Computed values

CHfN₂Zr₂ (P3̄m1, #164)
functional: PBE
remark: doubtful: it includes the strain energy of another functional's geometry
energy of formation: -1.7 eV per atom

Hf₃NbSi₈Ti₄ (Pmm2, #25)
functional: r²SCAN
remark: doubtful: it includes the strain energy of another functional's geometry
energy of formation: -0.5 eV per atom

AlGaInSb₃ (Imm2, #44)
functional: LDA
remark: doubtful: it includes the strain energy of another functional's geometry
energy of formation: -0.1 eV per atom

Ga2AlInP4 (Pm)
functional: PBEsol
energy of formation: -0.4 eV per atom

ordered PbTe₀.₅Se₀.₅ (Cm, #8)
functional: r²SCAN
energy of formation: -0.5 eV per atom

Li4Al3GaC4 (P-43m)
functional: LDA
energy of formation: -0.1 eV per atom

LaO₈Ta₂Y (C2, #5)
functional: PBE
remark: doubtful: it includes the strain energy of another functional's geometry
energy of formation: -3.2 eV per atom

rock-salt TaC (Fm-3m)
functional: SevenNet-0 (machine-learned potential)
energy of formation: -0.6 eV per atom
expt.: formation enthalpy = -35 kcal/mol (298 K)

ScInN2 (P4/mmm)
functional: r²SCAN
remark: doubtful: it includes the strain energy of another functional's geometry
energy of formation: -1.0 eV per atom

Ge₂O₈SnZr (C222, #21)
functional: vdW-DF-C09
energy of formation: -2.2 eV per atom

N₃TaVW (P6̄, #174)
functional: optB88-vdW
energy of formation: -1.1 eV per atom

Pt6Si3Ge (C2/m)
functional: MACE-MPA-0 (machine-learned potential)
energy of formation: -0.6 eV per atom